Calculated properties

With HSE06+D4, we obtain for Al1 Be2 Ga3 O8 (space group Pm) (remark: doubtful: it includes the strain energy of another functional's geometry) a mixing energy relative to BeGa<sub>2</sub>O<sub>4</sub> and BeAl<sub>2</sub>O<sub>4</sub> in the P21/m structure of 5.827 meV/atom.